Calculated properties

interstitial H in a-InGaZnO₄ at a reduced density of 4.75 g/cm³, 168-atom sample no. 8
functional: r2SCAN
remark: a learned potential made the glass; not checked against measurements
mean energy over all O sites, relative to the most stable form found (charge +1): 1.21 eV
standard deviation of the energy over all O sites (charge +1): 0.39 eV